## amorphous InZnO_x (In/Zn = 1/3), O atom (bonded to 1 In and 3 Zn; 2.90 Å from the defect) at an O vacancy (charge +2; the missing O was bonded to 1 In and 3 Zn; nearest metals Zn at 2.1 Å, Zn at 2.1 Å, In at 2.5 Å, Zn at 2.8 Å and In at 3.3 Å)
LAK on r2SCAN geometries results
remark: such values missed their lab check; a learned potential made the glass
C_Q(¹⁷O): -1.75 MHz

## atomic Cl adsorbate/RuAl(110) (mixed Al/Ru termination)
rev-vdW-DF2 results
change in zero-point energy upon adsorption: 0.03 eV
q_Bader(ads): -0.62 e
adsorption-induced work function change at a coverage of one adsorbate per 1.01 nm²: 0.07 eV
largest harmonic frequency of the adsorbed species: 218 cm^-1

## hexagonal lanthanum sesquioxide (P3̄m1), Sb replacing La (Sb(La)), M_tot = 1 μ_B at q = +1, M_tot = 0 μ_B at q = 0
HISS results
remark: one charge is never the lowest (negative U); this method missed its lab check
donor level (0/+) above E_v: 2.38 eV
donor ionization energy (0/+): 3.51 eV

## wurtzite Al₀.₈₆B₀.₁₄N(0001) film sandwiched between two Ta(111) electrodes under short-circuit boundary conditions, 8 cation planes thick, ordered alloy with zigzag chains of the minority cation, bcc Ta strained to the film, single domain
RPBE on r2SCAN+rVV10 geometries results
remark: the same calculation in r2SCAN+rVV10 missed its lab check; an electrode reconstructed; an interface reacted; includes any change in the interface's bonding
Φ_n(P away from electrode) − Φ_n(P toward electrode): 0.34 eV

## reaction Hf(N(CH3)2)(NH3)(Cp)* → Hf(HN(CH3)2)(NH2)(Cp)* on Hf/N-terminated HfN(100)
harmonic transition-state theory on optB88-vdW//rev-vdW-DF2 results
remark: the same calculation in rev-vdW-DF2 missed its lab check on barriers; only an estimate, as no saddle converged
log₁₀ of the forward rate constant k_f (s⁻¹) at 200 °C: 0.4
log₁₀ of the forward rate constant k_f (s⁻¹) at 300 °C: 2.7
log₁₀ of the forward rate constant k_f (s⁻¹) at 400 °C: 4.3
log₁₀ of the backward rate constant k_b (s⁻¹) at 300 °C: 1.6

## amorphous 1:3:6 indium-gallium-zinc oxide, O atom (of a hydroxyl; neighbours Zn at 2.01 Å (which has 4 O), In at 2.24 Å (4 O); H at 0.980 Å; 0.98 Å from the defect) at interstitial H (charge -1; as a hydroxyl; nearest metals Zn at 2.5 Å, Zn at 2.6 Å, In at 2.7 Å, In at 2.8 Å and In at 3.1 Å)
r2SCAN results
remark: not checked against measurements; a learned potential made the glass; metals trap two of the electrons, and in HSE06 such forms are almost never as stable as charge +1; without the cell's charged background, about 0.2 eV higher per unit of positive charge; with the core hole its sign may differ
initial-state contribution to the O 1s binding energy shift from the average over O atoms in the defect-free film: -0.04 eV
initial-state chemical shift of the O 1s XPS binding energy from the same atom's defect-free value: 0.49 eV

## β-Si3N4(0001) with 6.0 NH2 and 6.0 NH per nm², Si atom (in Cl4Si2; bonded to Cl and Si, and to N of the surface) of the adsorbed product of the step N-Si(SiCl3)Cl2* + H → N-Si(SiCl3)Cl* + HCl (earlier: Si2Cl6 binds at N-H and loses Cl as HCl; SiCl3 = trichlorosilyl), coverage 0.67 per nm²
r2SCAN ΔSCF on r2SCAN+rVV10 geometries results
remark: its lab check passed, but had no case like this; the product may have lower forms
initial-state contribution to the Si 2p3/2 core-level shift relative to the substrate peak: 1.15 eV

## hydroxylated wz-ZnO(0001) (5.6 μ-OH nm⁻²), N atom (in C8H24N4Ta; bonded to 2 C and Ta; N-C 1.45 Å, N-Ta 2.03 Å) of the adsorbed product of the step O-H* + Ta(NMe2)5 → O-Ta(NMe2)4* + HNMe2, at a coverage of 0.92/nm²
r2SCAN ΔSCF on r2SCAN+rVV10 geometries results
remark: not checked against measurements; the slab has an unscreened polarization field; the product may have lower forms
core-level N 1s binding-energy shift relative to N bonded to 2 C and Ta in gaseous Ta(NMe2)5, a mean over 5 such atoms: -2.19 eV
initial-state contribution to the N 1s core-level binding-energy shift relative to N bonded to 2 C and Ta in gaseous Ta(NMe2)5, averaged over 5 such atoms: -1.27 eV
screening contribution to the N 1s binding-energy shift relative to N bonded to 2 C and Ta in pentakis(dimethylamido)tantalum vapour, averaged over 5 such atoms: -0.92 eV